First-principles data

1. ordered Na<sub>0.25</sub>Li<sub>0.75</sub>S (No. 21): DFT-PBEsol mean separation ⟨d⟩ between sodium and its 4 closest neighbors 2.710 Å
2. Na<sub>5</sub>SbO<sub>5</sub> (No. 12): DFT-HSE06 mean separation ⟨d⟩ between sodium and its 4 closest neighbors 2.314 Å